Calculated properties

Calculations on thermal NiSi ALD on the Ni/Si-terminated (111) face of NiSi with (η⁵-C5H5)Ni(NO) in the first half-cycle and SiH3CH3 in the second (doses: 10 Pa for 2 s then 100 Pa for 10 s, with 5 s purges) with a mean-field microkinetic model on RPBE//rev-vdW-DF2 (worse than guessing on published processes) (remark: this model missed its lab check; the model has no sink for the precursor's carbon, so any that stays limits growth; saturation is unsure, as dense layers rebuild the surface; no growth of NiSi, with solid C favoured; that may be false, as this functional puts deposition too far uphill; not yet steady) yield a net Ni growth per cycle at 300 °C of 0.012 atoms/nm² and a net Si growth per cycle at 300 °C of 0.019 atoms/nm².
With a mean-field microkinetic model on optB88-vdW//rev-vdW-DF2 (worse than guessing on published processes), we obtain for thermal ALD of Ni2Si on Ni-terminated δ-Ni2Si(100) (axes b < a < c) from Ni(iPr-amd)2, then SiH3N(CH3)2 (doses: 10 Pa for 2 s then 100 Pa for 10 s, with 5 s purges, iPr-amd: N,N'-diisopropylacetamidinate) (remark: this model missed its lab check; growth from the precursor alone may be false; the model has no sink for the precursor's carbon, so any that stays limits growth; saturation is unsure, as dense layers rebuild the surface; unlimited, CVD-like growth from an endless supply of gas, off the film's composition, with solid C favoured; the precursor alone deposits more if its residues can form a compound) a net Ni growth per cycle at 300 °C of 130 atoms/nm² and a net Si growth per cycle at 300 °C of 260 atoms/nm².
With a mean-field microkinetic model on optB88-vdW//rev-vdW-DF2 (worse than guessing on published processes), we obtain for the thermal ALD cycle Ni(CH2CHCH2)2 → purge → Si2Cl6 → purge → H2 → purge for NiSi2 on the Si-terminated (111) surface of NiSi2 (doses: 10 Pa for 2 s then 100 Pa for 10 s then 100 Pa for 10 s, with 5 s purges) (remark: this model missed its lab check; growth from the precursor alone may be false; the model has no sink for the precursor's carbon, so any that stays limits growth; saturation is unsure, as dense layers rebuild the surface; unlimited, CVD-like growth from an endless supply of gas, off the film's composition, with solid C favoured) a net Ni growth per cycle at 400 °C of 420 atoms/nm² and a net Si growth per cycle at 400 °C of 0.40 atoms/nm².